DFT results

We ran sX-LDA on Rb3K5Pd4S4Se4 (P1) (remark: doubtful: it includes the strain energy of another functional's geometry) and found that its alloy formation enthalpy from the Cm parent compounds Rb2PdSSe and K2PdSSe is 3.513 meV/atom.